BiSbTeSe2, 2D sheet | WC (remark: doubtful: it includes the strain energy of another functional's geometry) | mixing energy relative to isostructural BiSbTe3 and BiSbSe3 sheets: 15.32 meV per atom
Bi2Sb2TeSe5, 2D sheet | HSE (remark: doubtful: it includes the strain energy of another functional's geometry) | mixing energy relative to isostructural BiSbTe3 and BiSbSe3 sheets: 19.75 meV per atom